Formula & Space group & Method & Result \\
\hline
ZrNiRhPt & Pmmm & DFT (r2SCAN) & G 108 GPa; modulus of elasticity 278 GPa; Poisson's ratio 0.29; density 12.5 g cm⁻³; bulk modulus −V(∂P/∂V) 216 GPa; Ranganathan–Ostoja-Starzewski anisotropy index 0.28 \\
CaNbSbO6 & P-31c & DFT (r2SCAN) & average partial charge on calcium by Bader partitioning 1.69 e; average partial charge on niobium by Bader partitioning 2.88 e; average partial charge on antimony by Bader partitioning 3.07 e; average partial charge on oxygen by Bader partitioning -1.27 e \\